Computed values

1. W5MoN6 [P3m1]: PET-OMAD-S (machine-learned potential) lowest Γ-point phonon frequency excluding acoustic modes (imaginary reported as negative) 37.51 cm^-1
2. Fe₃Co₂Ni [P2/m], ε_biax = -1% in the (100) plane: DFT-PBE average volume per atom 11.3 Å3/atom
3. KLiTa₂O₆ [C2], ε_biax = +2% in the (010) plane: DFT-PBE calculated minimum direct band gap 4.382 eV
4. Co₄HfZrSi₄ [Cmmm], uniaxial strain ε = +3% along [010]: DFT-r2SCAN density of states within about 0.2 eV of the Fermi energy 0.443 states/eV per atom
5. TlGaS2 [P-6m2]: HSE06@PBE calculated energy band gap 0.90 eV; vs lab value: TlGaS2 (C2/c): band gap = 2.45 eV (direct)
6. monoclinic WO₃ [P2₁/c], ε_biax = +1.5% in the (001) plane: DFT-PBE energy difference ΔE with respect to the unstrained lattice 2.796 meV/atom, ⟨σ_∥⟩ (tension positive) 1.665 GPa
7. GaAl6N7 [R3m], -3% biaxial strain in the (0001) plane: DFT (LDA) calculated minimum direct band gap 3.468 eV
8. NbW₃Se₈ [Imm2], under uniaxial strain of -4.5% in the [001] direction, other dimensions fixed: GFN1-xTB (tight binding) density of states within about 0.4 eV of the Fermi energy 0.325 states/eV per atom, energy difference ΔE with respect to the unstrained lattice 19.80 meV/atom, stress along the uniaxial loading direction (positive for tension) -7.672 GPa
9. Hg₆SeS₂Te₃ [P31m], in the Cd₆SeS₂Te₃ lattice: PET-OMat-S (machine-learned potential) lowest Γ-point phonon frequency excluding acoustic modes (imaginary reported as negative) 16.02 cm^-1
10. In2CuP [Cmcm]: PBEsol+D3(BJ) calculated energy band gap 0.00 eV
11. Mn2FeTe3 [R-3c], +3% biaxial strain in the (0001) plane: DFT-PBEsol (remark: doubtful) density of states within about 0.4 eV of the Fermi energy 1.023 states/eV per atom, spin polarisation near the Fermi level -37.15 %, energy difference ΔE with respect to the unstrained lattice 10.66 meV/atom
12. CoCO₃ [R3̄c]: LAK net spin moment 0.00 μB/atom
13. 3C-BaRuO₃: optB86b-vdW spin polarisation near the Fermi level 2.08 %
14. Ni2Cu3Al3 [P4mm]: DFT-PBEsol average volume per atom 12.2 Å3/atom
15. YScO₃ [R3̄c], at 3 gigapascals: DFT-r2SCAN dilatation ΔV/V -1.782 %
16. HfSnSe₄ [P3̄m1], ε_biax = +0.8% in the (0001) plane: PBE+D3(BJ) average volume per atom 25.3 Å3/atom
17. Cr₃RuAs₄ [P2/m]: rev-vdW-DF2 (remark: doubtful: it includes the strain energy of another functional's geometry) formation energy from the elements -0.10 eV per atom
18. CaY [Pm3̄m], uniaxial strain ε = -3% along [110]: DFT-PBE lowest Γ-point phonon frequency excluding acoustic modes (imaginary reported as negative) 168.9 cm^-1
19. B₂NP [P6̄m2]: vdW-DF lowest Γ-point phonon frequency excluding acoustic modes (imaginary reported as negative) -254.4 cm^-1
20. BN, freestanding sheet: PET-OMat-S+D3(BJ) (machine-learned potential) lowest Γ-point phonon frequency excluding acoustic modes (imaginary reported as negative) 784.4 cm^-1
21. W₂TiReS₈ [P3m1], under uniaxial strain of +2% in the [112̄0] direction, other dimensions fixed: DFT-PBEsol (remark: doubtful) density of states within about 0.4 eV of the Fermi energy 0.292 states/eV per atom, spin polarisation near the Fermi level 10.38 %, largest local spin magnetic moment μ_spin 0.303 μB
22. Rb₂CuNi₃F₁₂ [R3̄m]: DFT-r2SCAN net spin moment 0.17 μB/atom
23. Pb3CGe2 [P3m1]: DFT-PBEsol (remark: without LO-TO splitting) ω_max(Γ) 446 cm^-1
24. AlNbO₄ [P4̄m2]: r2SCAN+rVV10 calculated energy band gap 2.56 eV
25. PtZnGe₂ [P3̄m1]: SevenNet-0 (machine-learned potential) (remark: without LO-TO splitting) ω_max(Γ) 242 cm^-1
26. Cs₂AuInI₆ [P4/mmm]: PET-OMat-S (machine-learned potential) formation energy from the elements -0.93 eV per atom
27. BaPbHf2O6 [P4/mmm]: DFT-r2SCAN formation energy from the elements -3.19 eV per atom
28. MgTiGeO₅ [Amm2], ε_biax = +1.5% in the (100) plane: rigid-ion Morse (force field) energy difference ΔE with respect to the unstrained lattice 5.576 meV/atom, ⟨σ_∥⟩ (tension positive) 5.178 GPa
29. phenacite-type Ge₃N₄: revPBE calculated minimum direct band gap 2.288 eV
30. PbSn₄S₅ [I4/mmm]: PET-OMAD-S (machine-learned potential) elastic stiffness constant C44 11.22 GPa, VRH Poisson's ratio 0.315, longitudinal sound speed in the polycrystalline material 4.001 km s⁻¹, speed of sound (shear waves, polycrystal) 2.079 km s⁻¹, Debye temperature derived from elastic moduli 240.0 K
31. NbMn₂Al [Fm3̄m], in the VMn₂Al lattice: WC net spin moment 0.47 μB/atom
32. Se [P3₁21]: DFT (LDA) shear modulus (VRH average) 26.46 GPa, Young's modulus (Voigt–Reuss–Hill average) 64.79 GPa, elastic stiffness constant C11 53.70 GPa, elastic stiffness constant C12 15.13 GPa, elastic stiffness constant C13 35.25 GPa; vs lab value: shear modulus = 6.46 GPa (gray), Young's modulus = 23.4 GPa (trigonal, isotropic value calculated from elastic data), C11 = 18.7 GPa (hexagonal, single crystal, 300 K), C12 = 7.3 GPa (trigonal, single crystal, 298 K), C13 = 26.2 GPa (hexagonal, single crystal, 300 K)